When monoclinic Cu₅ZnGe (C2/c) is calculated with r²SCAN, the absorption of a small sphere in water (400 to 700 nm) is 20 μm²/μm³ and the absorption of a small sphere in water (700 to 1350 nm) is 3.5 μm²/μm³.
We ran r²SCAN on cubic MgPd₂Au (Fm3̄m) and found that its absorption of a small sphere in water (400 to 700 nm) is 23 μm²/μm³ and its absorption of a small sphere in water (700 to 1350 nm) is 4.8 μm²/μm³.
When Y2Rh3Ge (R-3m) is calculated with r²SCAN, the absorption of a small sphere in water (400 to 700 nm) is 15 μm²/μm³ and the absorption of a small sphere in water (700 to 1350 nm) is 3.6 μm²/μm³.
When cubic Ba₄CaSb₃O₁₂ (Im3̄m) is calculated with r²SCAN, the absorption of a small sphere in water (400 to 700 nm) is 0.41 μm²/μm³ and the absorption of a small sphere in water (700 to 1350 nm) is 1.7 μm²/μm³.
We ran r²SCAN on cubic ZrRuAl₃ (Pm3̄m) and found that its absorption of a small sphere in water (400 to 700 nm) is 14 μm²/μm³ and its absorption of a small sphere in water (700 to 1350 nm) is 5.3 μm²/μm³.
When tetragonal YRu₄P₂ (P4₂/mnm) is calculated with r²SCAN, the absorption of a small sphere in water (400 to 700 nm) is 11 μm²/μm³ and the absorption of a small sphere in water (700 to 1350 nm) is 3.6 μm²/μm³.
We ran r²SCAN on orthorhombic CaSc₅Au₆ (Immm) and found that its absorption of a small sphere in water (400 to 700 nm) is 28 μm²/μm³ and its absorption of a small sphere in water (700 to 1350 nm) is 8.2 μm²/μm³.
When hexagonal Sr₂Au₆Si₃ (P6̄2m) is calculated with r²SCAN, the absorption of a small sphere in water (400 to 700 nm) is 24 μm²/μm³ and the absorption of a small sphere in water (700 to 1350 nm) is 5.2 μm²/μm³.
We ran r2SCAN+rVV10 on hexagonal CaCu (P6₃/mmc) and found that its absorption of a small sphere in water (400 to 700 nm) is 46 μm²/μm³ and its absorption of a small sphere in water (700 to 1350 nm) is 5.8 μm²/μm³.
When orthorhombic Zr₃Pd₃In₂Al (Amm2) is calculated with r²SCAN, the absorption of a small sphere in water (400 to 700 nm) is 14 μm²/μm³ and the absorption of a small sphere in water (700 to 1350 nm) is 3.6 μm²/μm³.
We ran r2SCAN+rVV10 on monoclinic Ba₄IrI₂Br (P2/m) and found that its absorption of a small sphere in water (400 to 700 nm) is 11 μm²/μm³ and its absorption of a small sphere in water (700 to 1350 nm) is 12 μm²/μm³.
We ran r²SCAN on Sc6RuP2 (P-62m) and found that its absorption of a small sphere in water (400 to 700 nm) is 16 μm²/μm³ and its absorption of a small sphere in water (700 to 1350 nm) is 5.9 μm²/μm³.
We ran r²SCAN on trigonal V₄Mo₂Ru₃ (P3̄m1) and found that its absorption of a small sphere in water (400 to 700 nm) is 8.0 μm²/μm³ and its absorption of a small sphere in water (700 to 1350 nm) is 2.8 μm²/μm³.
When orthorhombic TiV₃B₄ (Pmm2) is calculated with r²SCAN, the absorption of a small sphere in water (400 to 700 nm) is 12 μm²/μm³ and the absorption of a small sphere in water (700 to 1350 nm) is 4.8 μm²/μm³.
We ran r²SCAN on orthorhombic La₃Mg₂Au₃In (Amm2) and found that its absorption of a small sphere in water (400 to 700 nm) is 22 μm²/μm³ and its absorption of a small sphere in water (700 to 1350 nm) is 5.0 μm²/μm³.
When cubic Ti₂MoIr (Fm3̄m) is calculated with r²SCAN, the absorption of a small sphere in water (400 to 700 nm) is 8.6 μm²/μm³ and the absorption of a small sphere in water (700 to 1350 nm) is 4.6 μm²/μm³.